Computed values

compound; symmetry; method; result
GaAsS4; P21/c; r2SCAN+rVV10; "me*[010] 0.93 m0; conduction-band effective mass at 12° from the a axis 1.1 m0; effective electron mass at 12° to the ab-plane normal 1.3 m0"
C36H36N2Si2; P-1; r2SCAN+rVV10; electron effective mass along [100] 1.0 m0
C4H32Ca3O26P2; P-1; r2SCAN+rVV10; "me* (15° from [11−1]) 3.1 m0; me* (19° from [001]) 4.0 m0; me* (20° from [1−10]) 21 m0"
MoO(OH); P21/m; r2SCAN+U+rVV10; "me*[010] 0.68 m0; effective electron mass at 6° to the ab-plane normal 2.7 m0; conduction-band effective mass at 6° from the a axis 7.1 m0"
Ca3AlAs3; Cmce; r2SCAN+rVV10; "me*[010] 0.49 m0; effective mass of electrons along the crystallographic c axis 0.52 m0; electron effective mass along [100] 0.77 m0"
Bi2CuSbS5; Cmc21; r²SCAN; "electron effective mass along [100] 0.23 m0; effective mass of electrons along the crystallographic c axis 0.49 m0; me*[010] 5.1 m0"
CsBiMgSe3; P21/m; r2SCAN+rVV10; "me*[010] 0.18 m0; electron mass in a direction 6° away from the perpendicular to the b–c plane 0.92 m0; me* (6° from [001]) 3.3 m0"
BaMgSiSe4; P21/m; r2SCAN+rVV10; "effective electron mass at 14° to the ab-plane normal 0.38 m0; me*[010] 0.50 m0; conduction-band effective mass at 14° from the a axis 1.2 m0"
Na2Pb3PaSe6; C2/m; r2SCAN+rVV10; "me* (6° from [10−1]) 1.2 m0; me* (6° from [101]) 3.8 m0; me*[010] 12 m0"
HgNpGe2O8; C2/m; r²SCAN; "me*[010] 6.6 m0; electron effective mass along [100] 10 m0"
RbUO3Br; P21/m; r²SCAN; me*[010] 7.5 m0
Pt2TeSe3; C2/m; r2SCAN+rVV10; "me*[010] 0.31 m0; me* (14° from [001]) 0.51 m0; electron mass in a direction 14° away from the perpendicular to the b–c plane 1.3 m0"
PdSbO4; P2/c; r²SCAN; "me* along [101] 0.95 m0; me* (6° from [10−1]) 5.2 m0; me*[010] 7.7 m0"
CsK2In3F12; R-3m; r²SCAN; "me* (∥ ab) 0.61 m0; effective mass of electrons along the crystallographic c axis 0.75 m0"
C18H14N2O2S2; P21/c; r2SCAN+rVV10; "conduction-band effective mass at 3° from the a axis 3.7 m0; effective electron mass at 3° to the ab-plane normal 18 m0"
Ag2PdBr2Cl2; Cmce; r2SCAN+rVV10; "electron effective mass along [100] 1.6 m0; effective mass of electrons along the crystallographic c axis 3.5 m0; me*[010] 4.0 m0"